Computed values

- monoclinic ordered SnTe0.5S0.5 (P21/m): HSE06 calculated band gap 0.8 eV
- tetragonal Ta28HgTe4Se4 (P4mm): r2SCAN+rVV10 calculated band gap 0.0 eV